CuDy3S7Si in P63
functional: BSE on r2SCAN
linear dichroism of the S K edge: 0.03 Mb
depth of the S K edge's first peak under the conduction band by the Bethe-Salpeter equation: -2.1 eV

MgSSeZn in P3m1
functional: BSE on r2SCAN
linear dichroism of the S K edge: 0.15 Mb
depth of the S K edge's first peak under the conduction band by the Bethe-Salpeter equation: -2.6 eV

AgAlSSe in I212121
functional: BSE on r2SCAN
linear dichroism of the S K edge: 0.09 Mb
depth of the S K edge's first peak under the conduction band by the Bethe-Salpeter equation: -1.0 eV

orthorhombic palladium disulfide in Pbca
functional: BSE on r2SCAN
linear dichroism of the S K edge: 0.18 Mb
depth of the S K edge's first peak under the conduction band by the Bethe-Salpeter equation: 0.2 eV

SrS3 (strontium trisulfide) in Aea2
functional: BSE on r2SCAN
linear dichroism of the S K edge: 0.18 Mb
depth of the S K edge's first peak under the conduction band by the Bethe-Salpeter equation: 2.2 eV

lanthanum silver tin sulfide (La3AgSnS7) in P63
functional: BSE on r2SCAN
linear dichroism of the S K edge: 0.04 Mb
depth of the S K edge's first peak under the conduction band by the Bethe-Salpeter equation: 1.0 eV

Ba5OS4 in R-3m
functional: BSE on r2SCAN
linear dichroism of the S K edge: 0.05 Mb
depth of the S K edge's first peak under the conduction band by the Bethe-Salpeter equation: -2.8 eV